Calculated properties

acetylacetone (enol) adsorbed on bare monoclinic ZrO2(-111), adsorbed as the whole molecule, 0.75 per square nanometre
functional: r2SCAN+rVV10
remark: at best metastable, as a reacted form is lower in r2SCAN+rVV10
shortest bond from adsorbate O to surface Zr: 2.07 angstrom
shortest bond from adsorbate C to surface O: 1.41 angstrom
largest Δd(C-O) on adsorption: 0.157 angstrom
largest Δr(C–C) upon adsorption: 0.121 angstrom
largest Δd(O-H) on adsorption: -0.057 angstrom